First-principles data

According to GGA-PBEsol, sodium niobium oxide [Amm2] has a bulk modulus B of 155 GPa. In experiments on NaNbO3 (Pbcm), the bulk modulus is 157.5 GPa (298 K). According to GGA-PBE, YScTa2O8 [P2] (remark: doubtful) has a harmonic average of the effective mass of holes over crystal directions of 2.756 m_0. At the r²SCAN level, Pb2HfTiO6 [I4mm] shows a lowest zone-center optical phonon frequency (negative if imaginary) of -27.31 cm⁻¹, a one-third of the trace of the high-frequency dielectric tensor of 6.051, a polarization-averaged long-wavelength refractive index of 2.460 and a birefringence Δn (n_e − n_o) of -0.051. At the LDA level, SRO [Cmcm] (5 GPa) shows a DOS at the Fermi level of 0.424 states/eV per atom. At the BLYP level, TaVO₅ [P2/m] (15 GPa) shows a harmonic average of the effective mass of holes over crystal directions of 2.221 m_0. At the GGA-PBE level, PdCoB₂ [I4̄m2] shows an average volume per atom of 9.2 Å³ per atom. According to PET-OMat-S (machine-learned potential), CrMnB₈ [C2/m] has a formation energy per atom of -0.27 eV per atom. At the GGA-PBE level, Hf₃ZrO₈ [Amm2] (remark: doubtful: it includes the strain energy of another functional's geometry) shows a formation energy per atom of -3.53 eV per atom.